Computed values

With DFT-PBEsol, we obtain for monoclinic ordered Mg0.5Cd0.25Zn0.25S (Cm, #8) (under 6 GPa) a CBM effective mass of 0.20 m₀.
Calculations on ScSiSe3 (P-31m) with r2SCAN+D3(BJ)+SOC (remark: doubtful) yield a CBM effective mass of 0.93 m₀.
Calculations on C14H14Cl2N2OZn (P-1) (at 1 GPa) with DFT (LDA) (remark: doubtful) yield a CBM effective mass of 5.48 m₀.
Calculations on monoclinic RbSeO2F (P21/m, #11) ((001) plane strained biaxially by -1.6%) with hybrid DFT (HSE06) (remark: doubtful) yield a CBM effective mass of 1.07 m₀.
Calculations on trigonal ordered Si0.5Sn0.5 (P3m1, #156) ((0001) plane strained biaxially by -1.5%) with DFT (r2SCAN) yield a CBM effective mass of 0.27 m₀.
With r2SCAN+rVV10, we obtain for orthorhombic lead metagermanate (PbGeO3) (Pmmn, #59) a CBM effective mass of 0.43 m₀.
With WC, we obtain for rhombohedral Ba2AuP (R3m, #160) a CBM effective mass of 0.42 m₀.
With DFT-PBEsol, we obtain for orthorhombic lithium tetraselenophosphate (Li3PSe4) (Pmn21, #31) a CBM effective mass of 0.63 m₀.
With DFT (LDA), we obtain for chalcopyrite ZnSiP2 (I-42d) a CBM effective mass of 0.35 m₀. Experiment gives it an electron mass of 0.4 m_e (single crystal).
With DFT-PBEsol, we obtain for Li4BaAs2 (R-3m) a CBM effective mass of 0.39 m₀.
With DFT (LDA), we obtain for monoclinic Al4B2N4AsP (Cm, #8) a CBM effective mass of 0.32 m₀.
With DFT (r2SCAN), we obtain for Cu2MoSe4 (I-42m) a CBM effective mass of 1.22 m₀.
With AM05, we obtain for Li3AgAl4O8 (R-3m) a CBM effective mass of 0.67 m₀.
Calculations on θ-Al2O3 (C2/m) (+1.2% uniaxial strain along [100]) with BEEF-vdW yield a CBM effective mass of 0.38 m₀.
With DFT (r2SCAN), we obtain for trigonal ordered Ba0.5Sr0.5SeO4 (P-3m1, #164) a CBM effective mass of 0.54 m₀.
Calculations on rhombohedral CAl4Cl6O (R3m, #160) (under 1 GPa) with rMS-RPBEl (remark: doubtful) yield a CBM effective mass of 1.47 m₀.
Calculations on cubic KYbBr3 (Pm-3m, #221) ((111) plane strained biaxially by +0.75%) with GAM yield a CBM effective mass of 0.36 m₀.
Calculations on Ge6SSe3Te2 (P3m1) (+2% biaxial strain in the (0001) plane) with hybrid DFT (HSE06) yield a CBM effective mass of 0.26 m₀.
With DFT (r2SCAN), we obtain for tetragonal PbMgS2 (I-42d, #122) a CBM effective mass of 0.51 m₀.
With SCAN+rVV10, we obtain for monoclinic ordered Ag2Al0.5Ga0.5BS4 (C2, #5) a CBM effective mass of 0.23 m₀.
Calculations on trigonal YCuS2 (P3m1, #156) with DFT-PBEsol yield a CBM effective mass of 0.66 m₀.
With MGGAC, we obtain for Ba2ZnO3 (Immm) (+2% uniaxial strain along [100]) a CBM effective mass of 0.63 m₀.
Calculations on monoclinic ordered Y2Hf1.5Zr1.5O9 (Cm, #8) (under 5 GPa) with MS2 (remark: doubtful) yield a CBM effective mass of 0.90 m₀.
Calculations on CdGeO3 (R-3c) (at 5 GPa) with rSCAN yield a CBM effective mass of 0.22 m₀.